DFT results

| compound | space group | method | remark | result |
|---|---|---|---|---|
| LiCr2O4 | Imma | r2SCAN+U | - | density 4.31 g/cm³; energy above competing phases 105 meV/atom |
| Mn3CN | I4mm | r2SCAN | - | largest atomic moment 3.20 μB; magnetisation 0.00 T; size of the spin polarisation at Fermi level 0.0 %; lead of parallel spins over the best other order -175.4 meV per magnetic atom |
| CaW2O7 | Cmc21 | r2SCAN | - | calculated band gap 1.8 eV |
| Fr4TlIBr4 | R3m | r2SCAN | - | volume 42 Å³ per atom |
| Ba(BrO3)2 | Fdd2 | r2SCAN | - | calculated band gap 5.0 eV |
| RbSnCl3 | Pnma | G0W0 with the Wannier-Mott model (from r2SCAN) | with the binding by the Wannier-Mott model | calculated optical gap by G0W0 and the Bethe-Salpeter equation 2.87 eV |
| Sc3Co2Cd | P4/mmm | r2SCAN | - | net moment 0.0 μB per atom |
| Ru2B | Pnnm | PBE | - | shear modulus 79 GPa; Young's modulus 214 GPa |
| Li3DyS3 | Pm | a learned potential, at 300 K with vibrations, on a structure that the potential relaxed and DFT didn't | - | volume at 300 K with vibrations by a learned potential 19.54 Å³ per atom |
| Eu5Nb4SbO20 | I41/a | r2SCAN | - | volume 13 Å³ per atom |
| LiCuO | I4/mmm | r2SCANh | - | calculated least direct gap 2.78 eV; density 4.27 g/cm³; energy above competing phases -3 meV/atom |
| Y3RhAl5 | P-62m | r2SCAN | - | net moment 0.0 μB per atom |